First-principles data

Sr2SbF in R-3m by r2SCAN -> energy of formation -2.0 eV per atom
InAuZr in F-43m by r2SCAN -> volume 23 Å³ per atom
SrCoMnN2 in P1 by r2SCAN -> largest atomic moment 2.57 μB, magnetisation 0.29 T, size of the spin polarisation at Fermi level 40 %
Pd5Ag2Si3 in Cm by r2SCAN -> net moment 0.0 μB per atom
Co5MnSc2B2 in P4/mbm by r2SCAN (remark: the magnetic order is undecided) -> net moment 0.0 μB per atom
Hf5FePd14 in P4/m by r2SCAN (remark: with spin-orbit coupling) -> energy above competing phases 51 meV/atom
GaZrAg2 in Pmma by r2SCAN -> density 8.56 g/cm³, energy above competing phases 59 meV/atom, cohesive energy 3.87 eV/atom, states at Fermi level 0.51 per eV per atom
ordered K0.75Li0.25Ge0.5Si0.5 in Pnma by r2SCAN -> density 2.33 g/cm³, energy above competing phases 10 meV/atom, cohesive energy 2.90 eV/atom
AlMn3N in Pm-3m by r2SCAN -> volume 12 Å³ per atom
VZrSbO7 in P2_1 by r²SCAN+rVV10 -> net moment 0.0 μB per atom
Ni2AlZr2N5 in Cm by r2SCAN -> energy of formation -1.0 eV per atom
Ir2BaO5 in P2_1/c by r2SCAN -> energy of formation -1.4 eV per atom